DFT results

r²SCAN gives Ba10Ru2O13 in Cmmm a mass density of 6.27 g/cm3, a crystal binding energy relative to isolated atoms of 5.25 eV/atom and an electronic DOS g(EF) of 0.062 per eV per atom. HSE06 gives Mg2Zn2Te3Se in P-4m2 a calculated Eg (direct) of 2.34 eV. r2SCAN+U+rVV10 predicts that CuP2O6 in P2/c has a net magnetic moment μ of 0.00 μ_B/atom. HSE06, as a correction to r2SCAN+rVV10 predicts that the (100) facet of Ta2MoO8 in Cmcm (remark: a learned potential puts a cut that couldn't be used 0.07 J/m² lower; the crystal distorts in a learned potential) has a HSE06 ionization potential of 8.03 eV and a HSE06 electron affinity of the most stable surface of 5.53 eV. r²SCAN gives the (111) facet of HfTaB3 in Cmcm a γ_surf of 3.18 J m⁻². HSE06, as a correction to r2SCAN+rVV10 gives the (-121) facet of Hg3(BF4)2F4 in P-1 a HSE06 ionization potential of 9.48 eV and a HSE06 electron affinity of the most stable surface of 5.76 eV. PBEsol gives YFe2Si3 in P-3m1 a shear modulus μ of 86 GPa and a tensile modulus of 217 GPa. r²SCAN predicts that PdGeTeO6 in P312 has a maximum on-site magnetic moment of 1.36 Bohr magnetons, a saturation magnetization of 0.00 T and a FM stabilisation energy against the most favourable competing order of -42 meV per magnetic atom. HSE06 gives Gd12Ga4O23 in Pm a calculated energy gap of 3.50 eV. r2SCAN+rVV10 gives Ag2ZnBe3Al2Te8 in P1 a shear modulus μ of 25 GPa and a tensile modulus of 66 GPa. r²SCAN gives Fe3Cd in P42/mcm a shear modulus μ of 35 GPa and a tensile modulus of 96 GPa. r2SCAN+rVV10 predicts that ZnAl6As4Se4 in Pm has an E_form of -0.76 eV/atom. band alignment (HSE06, as a correction to r2SCAN) gives the (11-20) facet of SrCa2WO6 in R3 (against: GaN) (remark: a learned potential puts a cut that couldn't be used 0.24 J/m² lower) a HSE06 CBO vs. GaN of 0.69 eV, a valence-band discontinuity ΔEv seen by holes from GaN (HSE06 hybrid functional) of 1.10 eV and a HSE06 barrier min(Φe, Φh) for injection from GaN at the most stable surface of 0.69 eV. r2SCAN+U gives BaSr11Fe8O24 in Cm a bulk elastic modulus of 120 GPa. r²SCAN predicts that K2MgSn in P2_1/m (no spin) has an E_form of -0.25 eV/atom. r2SCAN+D4 gives the (100) surface of H2TeO4 in P21/c a valence band maximum below the vacuum level of 8.03 eV. HSE06+D3 predicts that W3MoSe8 in P-6m2 has a net magnetic moment μ of 0.00 μ_B/atom. PBEsol predicts that ReRh in Pmma has a net magnetic moment μ of 0.00 μ_B/atom. HSE06 predicts that Pd4Se in P-42_1c has a calculated energy gap of 0.00 eV. In experiments on Pd4Se (P-421c), the band gap is 0 eV (a metal, no gap). r²SCAN gives Pd4B in Fdd2 an E_form of -0.23 eV/atom. r2SCAN+rVV10 predicts that K2BaGa4Si8Te24 in P422 has a mean atomic volume of 36.0 A^3/atom. G0W0@r2SCAN (with r2SCAN's spin-orbit coupling added) predicts that HfGe4O10 in C2/m has a calculated lowest direct energy gap at the G0W0 level including spin–orbit interaction of 6.45 eV and a calculated energy difference between the lowest direct and fundamental quasiparticle gaps (G₀W₀ including spin–orbit coupling) of 0.09 eV. r²SCAN predicts that the (112) facet of Fe2MnSi in P4_2/mmc has a γ_surf of 1.47 J m⁻². HSE06, as a correction to r2SCAN+rVV10 gives the (10-2) facet of SbAs3Se6 in P2_1/m (remark: about 0.4 eV more on a face of like energy) a HSE06 ionization potential of 5.03 eV and an E_vac − EC (HSE06) of 4.10 eV. r²SCAN gives In8Ga3N11 in P2_1 a bulk elastic modulus of 153 GPa. r²SCAN gives Mg4FeRh6P6 in Im-3m a net magnetic moment μ of 0.00 μ_B/atom. vdW-DF-cx predicts that Sb(SeO3)F3 in P-3 has a net magnetic moment μ of 0.00 μ_B/atom. r2SCAN+rVV10 gives Ta3S4 in P3m1 a mean atomic volume of 17.6 A^3/atom. G0W0@r2SCAN (with r2SCAN's spin-orbit coupling added) predicts that Ba2PbTiO6 in R-3m has a calculated lowest direct energy gap at the G0W0 level including spin–orbit interaction of 2.39 eV and a calculated energy difference between the lowest direct and fundamental quasiparticle gaps (G₀W₀ including spin–orbit coupling) of 0.00 eV. r²SCAN predicts that the neutral In vacancy (VIn) in NdAg2In in Fm-3m (remark: 4f moments left out) has a M_tot(with vacancy) − M_tot(pristine) of 0.00 Bohr magnetons. r²SCAN predicts that GdUO4 in I4_1/amd has a shear modulus μ of 47 GPa and a tensile modulus of 130 GPa. r²SCAN gives ordered Ga1.5Al0.5O3 in Cm an E_form of -2.39 eV/atom.